Simulation summary

formula, space group, system, method, remark, configurational energy (P2/m ordering taken as zero) [meV/atom]
La4GeAsSe2, Imma, "Imma site ordering, fraction of unlike pairs = 46%", vdW-DF-cx, doubtful: it includes the strain energy of another functional's geometry, 0.074
La4GeP2Se, P-1, -, SG4, doubtful: it includes the strain energy of another functional's geometry, 13.44
HfTiTe4, P-1, -, DFT-r2SCAN, doubtful: it includes the strain energy of another functional's geometry, -1.531
PbCdSn2Se4, P-1, -, DFT-PBEsol, -, -6.875
Sc4AsTeSeS, Imma, "Imma site ordering, fraction of unlike pairs = 100%", AM05, doubtful: it includes the strain energy of another functional's geometry, 5.664
Li2CdPbO4, Cmmm, -, DFT-r2SCAN, -, 8.237
CaLaY2Te4, Cmmm, -, DFT-HSE06, doubtful: it includes the strain energy of another functional's geometry, 20.34
Mg2ZrTaN4, Imma, "Imma site ordering, fraction of unlike pairs = 62%", DFT-HSE06, doubtful: it includes the strain energy of another functional's geometry, 16.87
Cs2CaSnO4, P-1, ordered variant in P-1, DFT-HSE06, -, -17.35
La4PtSeS2, Imma, "Imma site ordering, fraction of unlike pairs = 46%", HISS+SOC, doubtful: it includes the strain energy of another functional's geometry, 0.534
Mg3Y2Lu2Co2, C2/m, "C2/m site ordering, fraction of unlike pairs = 75%", optPBE-vdW, doubtful: it includes the strain energy of another functional's geometry, -7.947
K2CaTiSe4, P-1, ordered variant in P-1, DFT-HSE06, doubtful: it includes the strain energy of another functional's geometry, -29.95
MgSn2HgSe4, Imma, "Imma site ordering, fraction of unlike pairs = 62%", rMS-RPBEl, doubtful: it includes the strain energy of another functional's geometry, 7.821
AgSn2InTe4, Imma, "Imma site ordering, fraction of unlike pairs = 62%", TM, doubtful: it includes the strain energy of another functional's geometry, 25.76
Sc3AlN4, P21/m, -, SevenNet-0 (machine-learned potential), -, -21.30
Rb4AuI2Cl, Imma, -, DFT-HSE06, -, 1.927
MgCdScN, P21/m, "Pm site ordering, fraction of unlike pairs = 56%", HISS, doubtful: it includes the strain energy of another functional's geometry, 27.24
Nb2V2Pt, Pm, "Pm site ordering, fraction of unlike pairs = 55%", DFT (LDA), doubtful: it includes the strain energy of another functional's geometry, 10.32
LiNaBi2Te4, Imma, "Imma site ordering, fraction of unlike pairs = 62%", PBE0, doubtful: it includes the strain energy of another functional's geometry, 70.84
SbTeSe4, C2/m, -, RPA@r2SCAN, -, 1.644
Cs2CdPbO4, P1, -, DFT-HSE06, doubtful: it includes the strain energy of another functional's geometry, 7.692
Y4AuAsSe2, Cmmm, -, BEEF-vdW, doubtful: it includes the strain energy of another functional's geometry, -15.40
InSbSe4, P1, -, MACE-MPA-0 (machine-learned potential), doubtful: it includes the strain energy of another functional's geometry, -18.92
TiPtO4, P-421m, -, SevenNet-l3i5 (machine-learned potential), -, 32.09